First-principles data

With PBEsol, we obtain for an intermetallic MoPt3(100) slab (space group No. 139) (7.7 Å thick film) a density of states within about 0.2 eV of the Fermi energy of 0.859 states/eV per atom.
Calculations on a (100) slab of zirconium tungsten nitride Zr3W3N4 (space group No. 5) (7.8 Å thick film) with HSE06 yield a density of states within about 0.2 eV of the Fermi energy of 0.273 states/eV per atom.
Calculations on Hf2VS3Se3 (space group No. 8) with LDA yield a density of states within about 0.2 eV of the Fermi energy of 0.519 states/eV per atom, a spin polarisation of the electronic states near the Fermi level of 86.06 % and a highest spin moment of any atom of 1.187 Bohr magnetons.
Calculations on V3Ru (space group Cmcm) with r2SCAN yield a density of states within about 0.2 eV of the Fermi energy of 0.527 states/eV per atom.